Simulation summary

crystal; symmetry; system; functional; remark; result
SiH3(NiPr2) on the bare tantalum (110) surface; -; undissociated, 0.81 molecules/nm²; vdW-DF2; at best metastable, as a reacted form is lower in r2SCAN+rVV10; shortest Si_ads–Ta_surf bond distance 2.70 Å
decomposition of surface-bound PFO to surface-bound PF and oxygen adatom on Ir(111); -; -; harmonic transition-state theory on rev-vdW-DF2; this method missed its lab check on barriers; "log10 of the forward rate constant in s⁻¹ at 200 °C -3.5; log10 of the forward rate constant in s⁻¹ at 300 °C -0.6; log10 of the forward rate constant in s⁻¹ at 400 °C 1.5; base-10 logarithm of the per-site reverse rate constant in s⁻¹ at 300 °C and unit coverages 2.1"
gas-phase reaction HN(CH3)2 + Si(NH2)(OSiH3)3 → NH3 + Si(OSiH3)3(N(CH3)2); -; "second reactant: a molecular model of an amino group on oxide; surface modeled: silicon oxynitride"; ωB97M-V//ωB97X-D3(BJ); "not checked against measurements; part of the path wasn't followed, so the barrier may be higher"; 298 K activation enthalpy for the singlet channel measured from the separated-reactant asymptote 87.3 kJ mol⁻¹
gas-phase dissociative ionization e⁻ + Mg(iPr-amd) → Mg⁺ + iPr-amd + 2 e⁻; -; iPr-amd: N,N'-diisopropylacetamidinato; B2GP-PLYP-D3(BJ)//ωB97X-D3(BJ); not checked against measurements; 0 K thermochemical threshold energy 10.22 eV
free pair of neutral palladium and xenon atoms; -; lowest electronic state found, classical scattering, repulsive part of the potential, vs. center-of-mass energy; scalar-relativistic CCSD(T); "not checked against measurements; less sure, as one determinant describes the pair poorly"; "transport cross section at 300 eV 3.56 Å²; transport cross section at 1000 eV 2.03 Å²; transport cross section at 3000 eV 1.10 Å²"
alpha-quartz SiO2; -; Al_Si-B_Si, C1-symmetric defect with net charge -1; RPBE at r2SCAN's lattice; -; ⟨d(B–O)⟩ over 3 O neighbors of the defect B 1.469 Å
La2Rh3Si5; Ibam; DFT-r2SCAN optimised structure, c_0 < a_0 < b_0; DFT-PBEsol; -; "ρ₀λ product along a (constant mean free path approximation) 33.7 ×10⁻¹⁶ Ω m²; b-axis ρ₀λ figure of merit in the constant-mean-free-path approximation 24.0 ×10⁻¹⁶ Ω m²; resistivity–mean free path product for transport along c, constant-λ approximation 18.8 ×10⁻¹⁶ Ω m²; resistivity-mean free path product ρλ in the constant-λ approximation (from the orientationally averaged conductivity) 24.1 ×10⁻¹⁶ Ω m²"
amorphous InGaZnO4 of low density (4.75 g/cm³); -; "Zn atom (bonded to 4 O; 2.78 Å from the defect) at an O vacancy (charge 0; the missing O was bonded to 1 Ga and 2 Zn; nearest metals Ga at 1.5 Å, Zn at 1.7 Å, Zn at 2.8 Å, In at 3.1 Å and Ga at 3.6 Å)"; HSE06 on r2SCAN geometries; "such values missed their lab check; a learned potential made the glass"; ⁶⁷Zn C_Q 27.4 MHz